Simulation summary

r2SCAN meta-GGA predicts that neutral v_{N} in TaWCN in P-6m2 (32-atom cell) has an avg. 1NN radial relaxation around the defect (+ outward, − inward) of 0.004 angstrom and a maximum host-atom displacement of 0.044 angstrom.

r2SCAN meta-GGA predicts that Lu substituting for Y in YScSb2 in R-3m (1 in 7) has a lattice parameter along the a axis of 4.271 angstrom, a cell length c of 20.89 angstrom, an average nearest-neighbor distance at the 6-coordinate dopant site of 3.046 angstrom and a change in average atomic volume of -0.492 %.

r2SCAN+SOC predicts that the (11-20) surface plane of LaPtPdIn in R3m (9.2 Å film) has a surface energy of 1.14 J/m^2.

HSE06 hybrid DFT gives the (001) surface of CuPdBiSe3 in P212121 (6.7 Å film) an electron affinity χ of 4.20 eV.